DFT results

When W3MoTe8 (P-6m2) is calculated with DFT (PBE), the harmonic average of the effective mass of holes over crystal directions is 0.514 m₀.